Computed values

Mg2H2Se (P-3m1); r²SCAN; me* 0.41 m0
CdSbS2Br (C2/m); r2SCAN+D4; me* 0.44 m0
Li4CaN2 (I4_1/amd); r2SCAN, without spin-orbit coupling; me* 0.34 m0
PbGeTeO6 (P312); r²SCAN; me* 0.44 m0
Li4AgCl5 (R-3m); r2SCAN+rVV10; me* 0.87 m0
KGeSb (P6_3mc); r2SCAN+rVV10; me* 0.23 m0
SnGe2O6 (P312); r²SCAN; me* 0.20 m0
LaIn2I5 (Amm2); r2SCAN+rVV10; me* 4.98 m0
Li4Sr3Si2N6 (C2/m); r²SCAN; me* 0.75 m0
Ag2GaSe2I (Cc); r2SCAN+rVV10; me* 0.20 m0
BaSrCa2Te4 (P63/mmc); r2SCAN+rVV10; me* 0.48 m0
Zn2TeI2 (I-4m2); r2SCAN+rVV10; me* 0.22 m0
Sr3Sc2O5I2 (Cmcm); r2SCAN+rVV10; me* 0.88 m0
MgO (Fm-3m); r²SCAN; me* 0.37 m0
Sr2AlSbO6 (P-3m1); r²SCAN; me* 0.42 m0
CaFeO2 (P-421m); r²SCAN; me* 0.41 m0
AlSiTe3 (P-31m); r2SCAN+D4; me* 0.44 m0
Rb2TlH3S3 (Cm); r²SCAN; me* 0.53 m0
1T-SnSe2 (P-3m1); r²SCAN; me* 0.30 m0; vs experiment: electron mass = 2.9 m_e (trigonal, density-of-states)
Li8PbO6 (R-3); r²SCAN; me* 0.77 m0
Na2AgSbS3 (Cm); r²SCAN; me* 0.61 m0
ordered LiMg0.5Cd0.5Sb (P-4m2); r²SCAN; me* 0.27 m0
LiSbS2 (Pna2_1); r2SCAN+rVV10; me* 0.39 m0
chalcopyrite ZnSnAs2; r²SCAN; me* 0.03 m0